We ran HISS + one-dimensional multiphonon theory with HSE06 coupling on sulfur incorporated on the oxygen sublattice in m-HfO₂ (O site with Hf coordination number 3 and average bond distance 2.08 Å, supercell moment 0 μB for charge +2, 1 μB for charge +1) (remark: it has rearranged away from the named sites; a lower electronic state was found; one charge is never the lowest (negative U); the carrier changes its orbital on the way; the host also self-traps holes; such values missed their lab check badly, and real capture can be far faster) and found that its direct multiphonon hole capture cross-section at 300 K, charge state +1 is 5.2e-18 cm².
When interstitial nickel in 4H-SiC (total magnetization (μB): 2 for q = +2, 1 for q = +1, metastable minimum for q = +1) is calculated with r2SCAN + one-dimensional multiphonon theory with HSE06 coupling (remark: such values missed their lab check badly, and real capture can be far faster), the direct multiphonon hole capture cross-section at 300 K, charge state +1 is 9.5e-18 cm².
When P on N's site in beta-Si3N4 in P63/m (on the N site with 3 Si neighbours at a mean 1.74 Å, net spin 1 μB at charge +1 and 0 μB at charge 0, in a metastable form at charge +1) is calculated with r2SCAN + one-dimensional multiphonon theory with HSE06 coupling (remark: one charge is never the lowest (negative U); one vibration describes it poorly; from an extrapolated curve; such values missed their lab check badly, and real capture can be far faster), the direct multiphonon hole capture cross-section at 300 K, charge state 0 is 1.6e-16 cm².
We ran r2SCAN + one-dimensional multiphonon theory with HSE06 coupling on a native gallium interstitial in InGaZnO₄ in P2/m, no. 10 (cation-ordered structure, total magnetic moment 1 μB for q = +2 and 0 μB for q = +1, metastable configuration at q = +2) (remark: one charge is never the lowest (negative U); the same atoms are lower as another defect; other routes probably dominate; such values missed their lab check badly, and real capture can be far faster) and found that its direct multiphonon hole capture cross-section at 300 K, charge state +1 is 4.4e-23 cm².
When the vacancy-indium pair (V_N–In_Ga) in wurtzite GaN (total magnetic moment 1 μB for q = +2 and 0 μB for q = +1) is calculated with HSE06 + one-dimensional multiphonon theory (remark: such values missed their lab check badly, and real capture can be far faster), the direct multiphonon hole capture cross-section at 300 K, charge state +1 is 3.7e-21 cm², the direct multiphonon hole capture cross-section at 150 K, charge state +1 is 2.2e-23 cm², the direct multiphonon hole capture cross-section at 450 K, charge state +1 is 2.9e-20 cm², the hole capture coefficient Cp at 300 K by direct multiphonon capture, initial charge state +1 is 3.7e-14 cm³/s and the local Arrhenius activation energy of the cross-section for capturing a hole at charge +1, near 300 K is 0.15 eV.
We ran HSE06 + one-dimensional multiphonon theory on interstitial manganese in Si-I (total magnetic moment 5 μB for q = +2 and 4 μB for q = +1) (remark: the carrier changes its orbital on the way; from an extrapolated curve; other routes probably dominate; such values missed their lab check badly, and real capture can be far faster) and found that its direct MPE electron capture cross section at 300 K (initial charge +2) is 1.2e-24 cm², its direct MPE electron capture cross section at 450 K (initial charge +2) is 1.1e-22 cm² and its electron capture coefficient Cn at 300 K by direct multiphonon capture, initial charge state +2 is 2.5e-17 cm³/s.